{"formula": "Al2B2N3As", "sg": "P3m1", "case": "on the lattice of Al2B2N3P", "xc": "GGA-PBEsol", "density of states within about 0.2 eV of the Fermi level [states/eV per atom]": 0.061}
{"formula": "Ge1 O5 W1", "sg": "Pm, monoclinic", "case": "constrained to the SnWO5 lattice", "xc": "GGA-PBEsol", "remark": "doubtful", "density of states within about 0.2 eV of the Fermi level [states/eV per atom]": 0.086}
{"formula": "AlInAs2", "sg": "P-3m1", "case": "at 1 GPa", "xc": "r²SCAN", "density of states within about 0.2 eV of the Fermi level [states/eV per atom]": 0.442}
{"formula": "rocksalt lanthanum monosulphide", "case": "+2% biaxial strain parallel to (001)", "xc": "GGA-PBEsol", "density of states within about 0.2 eV of the Fermi level [states/eV per atom]": 0.616, "mean Fermi velocity [10⁵ m/s]": 6.492}
{"formula": "samarium platinum nickel silicide SmPtNiSi2", "sg": "I4mm, tetragonal", "xc": "GGA-PBEsol", "density of states within about 0.2 eV of the Fermi level [states/eV per atom]": 1.961, "spin polarisation near the Fermi level [%]": 79.66, "largest spin moment on one atom [μB]": 5.320}
{"formula": "Fe-Co compound FeCo7", "sg": "P4/mmm, tetragonal", "xc": "DFT-LDA", "density of states within about 0.2 eV of the Fermi level [states/eV per atom]": 1.253, "spin polarisation near the Fermi level [%]": -49.22, "largest spin moment on one atom [μB]": 2.447}
{"formula": "1T-platinum(IV) selenide", "sg": "P-3m1, trigonal", "xc": "PBE+D3(BJ)", "remark": "doubtful", "density of states within about 0.2 eV of the Fermi level [states/eV per atom]": 0.234, "mean Fermi velocity [10⁵ m/s]": 4.331}
{"formula": "zirconium titanium silicide Zr3TiSi4", "sg": "Pm, monoclinic", "case": "-3% strain along the [010] axis, no transverse cell relaxation", "xc": "DFT-LDA", "density of states within about 0.2 eV of the Fermi level [states/eV per atom]": 0.297}
{"formula": "BiS3", "sg": "R3m", "xc": "PBE+D4", "density of states within about 0.2 eV of the Fermi level [states/eV per atom]": 0.547, "mean Fermi velocity [10⁵ m/s]": 3.958}
{"formula": "C15 ScAl2", "sg": "Fd-3m, cubic", "case": "biaxially strained by +4.5% in the (001) plane, cell otherwise fixed", "xc": "r²SCAN", "density of states within about 0.2 eV of the Fermi level [states/eV per atom]": 0.587, "energy relative to the unstrained cell [meV/atom]": 49.78, "mean in-plane stress, positive in tension [GPa]": 8.815}
{"formula": "As1 Nb4 P3", "sg": "C2, monoclinic", "case": "+3% strain along the [010] axis, no transverse cell relaxation", "xc": "GGA-PBEsol", "remark": "doubtful", "density of states within about 0.2 eV of the Fermi level [states/eV per atom]": 0.143}
{"formula": "niobium nickel silicide NbNiSi", "sg": "F-43m, cubic", "xc": "r²SCAN", "density of states within about 0.2 eV of the Fermi level [states/eV per atom]": 0.878, "mean Fermi velocity [10⁵ m/s]": 3.292}
{"formula": "C2 N3 Zr5", "sg": "R-3m, rhombohedral", "xc": "LAK", "density of states within about 0.2 eV of the Fermi level [states/eV per atom]": 0.225}
{"formula": "Ru-Fe compound RuFe", "sg": "Cm, monoclinic", "case": "-1% biaxial strain parallel to (001)", "xc": "GGA-PBEsol", "remark": "doubtful", "density of states within about 0.2 eV of the Fermi level [states/eV per atom]": 1.405, "energy relative to the unstrained cell [meV/atom]": 4.302, "mean in-plane stress, positive in tension [GPa]": -5.911}
{"formula": "molybdenum tungsten oxide MoWO5", "sg": "I4mm, tetragonal", "case": "under an applied pressure of 10 GPa", "xc": "r²SCAN", "density of states within about 0.2 eV of the Fermi level [states/eV per atom]": 0.379}
{"formula": "tantalum tungsten sulfide TaWS4", "sg": "P-6m2, hexagonal", "case": "-0.5% biaxial strain parallel to (0001)", "xc": "r²SCAN", "density of states within about 0.2 eV of the Fermi level [states/eV per atom]": 0.371}
{"formula": "Hg1 Se1 Sn1 Te1", "sg": "R3m, rhombohedral", "xc": "DFT-LDA", "density of states within about 0.2 eV of the Fermi level [states/eV per atom]": 0.434, "mean Fermi velocity [10⁵ m/s]": 6.982, "shear modulus (Hill average) [GPa]": 18.43, "Young's modulus (Hill average) [GPa]": 50.24, "elastic constant C11 [GPa]": 88.02, "elastic constant C12 [GPa]": 47.20}
{"formula": "manganese bismuthide (MnBi)", "sg": "P6_3/mmc, hexagonal", "case": "under an applied pressure of 4.5 GPa", "xc": "GGA-PBEsol", "remark": "doubtful: the average over energy may be far from the value at the Fermi level itself, and can even change the other way", "density of states within about 0.2 eV of the Fermi level [states/eV per atom]": 0.601, "mean Fermi velocity [10⁵ m/s]": 4.826, "spin polarisation near the Fermi level [%]": -6.47}
{"formula": "vanadium molybdenum sulfide VMoS4", "case": "2D form, constrained to the NbMoS4 lattice", "xc": "LDA (VWN)", "density of states within about 0.2 eV of the Fermi level [states/eV per atom]": 0.491}
{"formula": "CrTiCN", "sg": "R3m", "case": "-3% biaxial strain in the (0001) plane", "xc": "r²SCAN", "density of states within about 0.2 eV of the Fermi level [states/eV per atom]": 0.478, "mean Fermi velocity [10⁵ m/s]": 3.502, "spin polarisation near the Fermi level [%]": 45.50}
{"formula": "C4 Si3 Sn3", "sg": "P1, triclinic", "xc": "GGA-PBEsol", "density of states within about 0.2 eV of the Fermi level [states/eV per atom]": 0.246}
{"formula": "B2 YZn", "sg": "Pm-3m", "xc": "GGA-PBE", "density of states within about 0.2 eV of the Fermi level [states/eV per atom]": 1.134, "mean Fermi velocity [10⁵ m/s]": 3.024, "Drude plasma energy (mean over directions) [eV]": 4.171, "resistivity times mean free path, ρλ (mean over directions) [10⁻¹⁶ Ω m²]": 10.91}
{"formula": "Ge3 Ir1 Ni3 Si1", "sg": "Pm, monoclinic", "xc": "r²SCAN", "density of states within about 0.2 eV of the Fermi level [states/eV per atom]": 0.283}
{"formula": "Ge5 Si2 Sn1", "sg": "P3m1, trigonal", "case": "-0.5% axial strain in the [0001] direction", "xc": "r²SCAN", "density of states within about 0.2 eV of the Fermi level [states/eV per atom]": 0.054, "energy relative to the unstrained cell [meV/atom]": 0.338, "uniaxial stress, positive in tension [GPa]": -0.781}
{"formula": "CrSO6", "sg": "P4mm", "xc": "GGA-PBEsol", "density of states within about 0.2 eV of the Fermi level [states/eV per atom]": 0.152}
{"formula": "Hf-Nb-W-Mo compound HfNbW2Mo2", "sg": "Imm2, orthorhombic", "case": "constrained to the HfZrW2Mo2 lattice", "xc": "MS2", "density of states within about 0.2 eV of the Fermi level [states/eV per atom]": 0.542}
{"formula": "Au4VO4", "sg": "I-42m", "case": "+3% uniaxial strain along [001]", "xc": "LAK", "density of states within about 0.2 eV of the Fermi level [states/eV per atom]": 0.310}
{"formula": "LaB6", "sg": "Pm-3m", "xc": "WC", "density of states within about 0.2 eV of the Fermi level [states/eV per atom]": 0.130}
{"formula": "Hf-Zr compound HfZr", "sg": "P-6m2, hexagonal", "case": "under an applied pressure of 3 GPa", "xc": "DFT-LDA", "density of states within about 0.2 eV of the Fermi level [states/eV per atom]": 0.938, "mean Fermi velocity [10⁵ m/s]": 2.970}
{"formula": "hafnium ruthenium vanadium nitride Hf2Ru2VN5", "sg": "I4/mmm, tetragonal", "case": "constrained to the Hf2Ti2VN5 lattice", "xc": "GGA-PBEsol", "remark": "doubtful: the cells may be in different spin or electronic states, so their differences needn't come from the stated change", "density of states within about 0.2 eV of the Fermi level [states/eV per atom]": 0.597}
{"formula": "Ge1 Pt4 Si1", "sg": "P-6m2, hexagonal", "case": "constrained to the Ru4GeSi lattice", "xc": "GGA-PBE", "density of states within about 0.2 eV of the Fermi level [states/eV per atom]": 0.518}
{"formula": "Zr3CN", "sg": "R-3", "xc": "PW91", "density of states within about 0.2 eV of the Fermi level [states/eV per atom]": 0.733}